First-principles data

When cyclo[CCCH2CH2CCCHCH] adsorbed on Ru(0001) is calculated with optB88-vdW//rev-vdW-DF2 (remark: the same calculation in rev-vdW-DF2 missed its lab check), the ΔE$_{f}$ [CH$_{4}$(g)/H$_{2}$(g) reference] is 7.62 eV.